Lu5In (space group P4/mmm) by r2SCAN (remark: without LO-TO splitting) -> highest Γ-point phonon frequency 127 cm⁻¹
triclinic BaAg2SiS3Se (space group P1) by PET-OMat-S+D3(BJ) (machine-learned potential) (remark: without LO-TO splitting) -> highest Γ-point phonon frequency 509 cm⁻¹
Zr5Co (space group P4/mmm) by HSEsol (remark: without LO-TO splitting) -> highest Γ-point phonon frequency 217 cm⁻¹
rhombohedral MgHfF6 (space group R-3), lattice parameters set to MgTiF6 values by PBEsol (remark: without LO-TO splitting) -> highest Γ-point phonon frequency 654 cm⁻¹
trigonal Si5C (space group P3m1) by r2SCAN (remark: without LO-TO splitting) -> highest Γ-point phonon frequency 737 cm⁻¹
Ca3SeC3 (space group P-6m2), -1.5% uniaxial strain along [0001] by r2SCAN (remark: without LO-TO splitting) -> highest Γ-point phonon frequency 1742 cm⁻¹
tetragonal Cu2ZnPbSe4 (space group I-42m) by PBEsol (remark: without LO-TO splitting) -> highest Γ-point phonon frequency 223 cm⁻¹
BaSnTe2 (space group R-3m) by PET-MAD-S 1.6 (machine-learned potential) (remark: without LO-TO splitting) -> highest Γ-point phonon frequency 118 cm⁻¹